First-principles data

orthorhombic Y2ZrNiCu2Al3 (space group No. 38) / GGA-PBEsol / enthalpy of formation -0.51 eV per atom
hexagonal SrNi2Ga3 (space group No. 191) / GGA-PBEsol / volume 16.4 Å³ per atom
VTiCN (space group R3m), at 7.5 GPa / GGA-PBEsol / volume 8.9 Å³ per atom
tetragonal LaAgSi (space group No. 109) / HSE03 / near-Fermi-level density of states (DOS, window half-width ≈ 0.2 eV) 0.605 states/eV per atom
monoclinic ZrTiF4 (space group No. 6) / rVV10 / maximum zone-centre phonon frequency ω_max of the modelled cell 488.1 cm-1 / mixing energy relative to TiF2 and ZrF2 in the R3m structure 15.36 meV/atom
Rb3In2I5 (space group C2/m) / HSE / average of the 6 shortest interatomic distances from the Rb site 3.689 Å
trigonal MoNbCSn (space group No. 164) / GGA-PBEsol / K0 188 GPa
tetragonal MgNbPd6 (space group No. 123) / GGA-PBEsol (remark: without LO-TO splitting) / highest-frequency Γ mode without LO–TO splitting 261 cm-1